| compound | case | theory | remark | result |
|---|---|---|---|---|
| α-cristobalite SiO2(101) with 4.9 Q3 silanols per nm² | etch step (*CH2)2(*O)SiF + H2O(g) → (*CH2)(*O)SiF(OH) + *CH3 (H2O breaking the Si-C back bond; CH2 in place of two of the site's O neighbours), 1.63 nm² surface cell | rev-vdW-DF2//r2SCAN+rVV10 | not checked against measurements | pre-reaction adsorption energy, negative for a bound state -0.57 eV; reaction energy relative to the separated reactants -0.41 eV |
| Si(001)-(2×1):H surface, apart from the reacting sites | reaction H2O(g) → OH* + H* (dissociative adsorption) at the two atoms of one dimer (bare Si and bare Si), 2.36 nm² surface cell | HSE06-D3(BJ)//r2SCAN+rVV10 with a CCSD(T) cluster correction | not checked against measurements | adsorption energy prior to reaction, negative for binding -0.67 eV; reaction energy from separated reactants to product -2.71 eV |
| Ge(111):Cl with one Cl per top Ge | etch step (*Ge)3GeCl + HCl(g) → (*Ge)2GeCl2 + *GeH (HCl breaking the Ge-Ge back bond), 1.25 nm² surface cell | HSE06-D3(BJ)//r2SCAN+rVV10 | not checked against measurements | pre-reaction adsorption energy, negative for a bound state -0.16 eV; reaction energy relative to the separated reactants 1.20 eV |
| Si0.5Ge0.5(100)-(2×1) slab with every dimer atom bonded to a single H | etch step Cl2(g) → Cl (on a further Ge) + Cl (on a further Si), with the surface's Ge-Si parted (the first reaction of Cl2 near the Ge-Si dimer bond of (*Si)2(*SiH)GeH), initial first coordination shell of one Ge: H at 1.54 Å and Si at 2.40, 2.41, 2.44 Å, in-plane cell area 1.22 nm² | RPBE//r2SCAN+rVV10 | not checked against measurements; one random arrangement of the alloy | pre-reaction adsorption energy, negative for a bound state 0.08 eV; reaction energy relative to the separated reactants -2.38 eV |